[DFT-LDA] tetragonal SnCdS2 [P4mm, #99], at 1.5 GPa: average Fermi velocity = 3.949 10⁵ m/s
[SCAN] HfWN2 [P-3m1] (remark: doubtful): average Fermi velocity = 4.033 10⁵ m/s
[LDA (VWN)] hexagonal manganese monotelluride [P6_3/mmc, #194], +1.5% shear strain between [0001] and [1-100]: average Fermi velocity = 3.007 10⁵ m/s, largest local spin magnetic moment μ_spin = 3.670 μB [expt.: unstrained MnTe (NiAs type, P63/mmc): ordered moment = 5 μB (for Mn)]
[GGA-PBEsol] tetragonal Ag2CoAl [P4/mmm, #123], at 2 GPa: average Fermi velocity = 3.131 10⁵ m/s